tetragonal ScTiSi (space group P4/nmm, No. 129) | DFT (PBEsol) (remark: without LO-TO splitting) | highest Γ-point phonon frequency: 327 1/cm
beta-strontium bromide (space group Fm-3m, No. 225) | M11-L | computed VBM–CBM gap: 4.21 eV
monoclinic RhAlBr6 (space group C2, No. 5) | r²SCAN+D3(BJ) | wavenumber of the lowest-lying optical phonon at the Brillouin zone centre (negative if imaginary): 75.76 1/cm
cubic LiAg2Ge (space group Fm-3m, No. 225) | r2SCAN meta-GGA | electron-phonon coupling parameter: 0.527 | electronic mean free path ℓ at 300 K: 9.185 nm
B8 barium oxide | GW (G0W0@r²SCAN) | computed VBM–CBM gap: 3.67 eV [expt.: BaO (Fm-3m): band gap 3.9 eV]
monoclinic Cd2Ge2AsP2Sb (space group C2, No. 5) | DFT (PBEsol) (remark: doubtful: the gap is so narrow that the bands may be crossed or inverted) | computed VBM–CBM gap: 0.08 eV
Y2SiS (space group I41/amd) | r2SCAN meta-GGA | ΔH_f: -1.65 eV atom⁻¹
rhombohedral Al3B2NAs4 (space group R3m, No. 160) | HISS (remark: doubtful) | computed lowest direct bandgap: 0.440 eV
V5Zn (space group Cmmm), on the lattice of V5Au | r2SCAN meta-GGA | density of electronic states g(E) within roughly 0.2 eV on either side of the Fermi level: 0.999 states/eV per atom
tetragonal Cs3Au2I (space group P4/mmm, No. 123) | N12-SX | computed VBM–CBM gap: 2.07 eV
cubic Cs3TeO4F (space group P-43m, No. 215), +3% (111) biaxial strain | DFT (PBEsol) | static dielectric constant ε_0: 9.6
orthorhombic Sb4O4TeS (space group Cmmm, No. 65) | HSE06 hybrid DFT (remark: doubtful) | computed VBM–CBM gap: 0.20 eV
tetragonal BaCaH2N2 (space group I41md, No. 109) | DFT-LDA (remark: doubtful) | hole eff. mass (directional harmonic avg.): 0.840 m_0
orthorhombic Hg3ZnSe4 (space group Amm2, No. 38), 2 GPa | r2SCAN meta-GGA (remark: without LO-TO splitting) | highest Γ-point phonon frequency: 201 1/cm
monoclinic Li3BrICl (space group Cc, No. 9), +1.5% (100) biaxial strain | PET-OMAD-S (machine-learned potential) | elastic strain energy: 1.212 meV/atom | average in-plane normal stress (+ tensile, − compressive): 0.498 GPa
rhombohedral magnesium germanium nitride (space group R-3m, No. 166), -0.5% uniaxial deformation along [11-20] | PET-OMAD-S (machine-learned potential) | elastic strain energy: 0.298 meV/atom | uniaxial stress (tension positive): -2.065 GPa